First-principles data

1. amorphous phase of InGaZnO4 (3 K/ps quench), O atom (bonded to 3 In and 1 Ga; 3.07 Å from the defect) at an O vacancy holding one H (charge +1; as H on metal; the missing O was bonded to 3 In; nearest metals In at 1.9 Å, In at 2.2 Å, In at 2.3 Å, Ga at 2.9 Å and Ga at 3.5 Å): r²SCAN (remark: not checked against measurements; a learned potential made the glass; without the cell's charged background, about 0.2 eV higher per unit of positive charge; with the core hole its sign may differ) ΔE_B(O 1s, initial state) with respect to the pristine-film O average -0.04 eV, initial-state ΔBE(O 1s) vs. the same atom without the defect -0.03 eV